1. amorphous In-Ga-Zn-O (In:Ga:Zn = 2:3:1), O atom (bonded to 2 In, 1 Ga and 1 Zn; 3.51 Å from the defect) at interstitial H (charge +1; as a hydroxyl; nearest metals Ga at 2.4 Å, Ga at 2.5 Å, Ga at 2.6 Å, In at 2.8 Å and Zn at 2.8 Å): r2SCAN (remark: not checked against measurements; a learned potential made the glass; without the cell's charged background, about 0.2 eV higher per unit of positive charge; with the core hole its sign may differ) initial-state O 1s core-level binding energy shift relative to the O average in the defect-free film -0.10 eV, initial-state O 1s core-level shift (CLS) from the same atom's binding energy in the pristine structure 0.05 eV
2. Pd in place of one Al atom 2.2 Å below the Al/Ir-terminated IrAl(110) surface: rev-vdW-DF2 height h of Pd above the top atoms of the bare surface -2.23 Å, distance of Pd from the ideal lattice position 0.01 Å, d_min(Pd–Ir) 2.59 Å, d_min(Pd–Al) 2.99 Å, net Bader charge of Pd -0.13 e, maximum host-atom displacement Δr_max 0.11 Å
3. clean (111) surface of copper, S atom (bonded to H and C, and to Cu of the surface) of intact adsorbed HexSH, coverage 0.67 per nm²: r2SCAN+rVV10 S-H bond distance 1.35 Å, S-C bond distance 1.84 Å, r(S_ads–Cu_surf) 2.31 Å, z − z(top heavy atom of the adsorbate-free surface) 2.4 Å
4. gas-phase dissociative ionization e⁻ + AlCl2(hmds) → AlCl(hmds) + Cl⁺ + 2 e⁻, hmds: bis(trimethylsilyl)amido: B2GP-PLYP-D3(BJ)//ωB97X-D3(BJ) (remark: not checked against measurements) thermochemical onset at 0 K 18.00 eV
5. tetragonal α-cristobalite SiO2(101) with a surface OCH3 coverage of 4.9 per nm², recoil ejection of SiO(CH3) from the surface, kick along the outward normal to the group SiO(CH3) as a whole, which has 3 Si-O bonds to the surface and whose Si lies 3.33 Å below the highest atom, 1.63 nm² cell at 0 K, one trajectory after a recoil of 31.68 eV: r2SCAN molecular dynamics restoring force on the SiO(CH3) group at t = 49.55 fs 1.66 eV/Å, restoring force on the SiO(CH3) group at t = 58.26 fs 0.86 eV/Å, restoring force on the SiO(CH3) group at t = 67.58 fs 0.54 eV/Å, restoring force on the SiO(CH3) group at t = 77.88 fs 0.27 eV/Å
6. ferroelectric orthorhombic hafnium oxide, Si(Hf)-Si(Hf) pair, charge -1, spin 1/2, about C1 symmetry, nucleus: O with 3 Hf at 2.07 to 2.12 Å, 2.85 Å from the atom with the most spin: HSE06 (remark: this charge is never the stable one; the electron may be partly the host's own) smallest-magnitude principal value of the ¹⁷O hyperfine tensor -39.4 MHz, intermediate-magnitude principal value of the ¹⁷O hyperfine tensor -39.5 MHz, oxygen-17 hyperfine interaction tensor eigenvalue farthest from zero -60.3 MHz, core spin-polarisation contribution to A_iso(¹⁷O) 4.93 MHz
7. β-Si3N4(0001) with 6.0 NH2 and 6.0 NH per nm², reaction NH2* + H2O2 → OOH* + NH3 (surface group's replacement), 1.50 nm² cell: HSE06-D3(BJ)//r2SCAN+rVV10 with a ωB97M-V cluster correction (remark: not checked against measurements; a higher saddle may lie on the way; the saddle covers only part of the step) ΔE‡ relative to the adsorbed reactants 1.59 eV, transition state energy ETS referenced to the non-interacting reactants 0.98 eV, ΔE‡_rev (adsorbed products → TS) 1.63 eV
8. one Sc atom on free-standing monolayer 1T-HfSe2 with two Se vacancies, one in each face and as close as they can be, where it lands: r2SCAN+rVV10 (remark: the spin state depends on the k-mesh) m_Hirshfeld(Sc) 0.56 μB, total magnetic moment 1 μB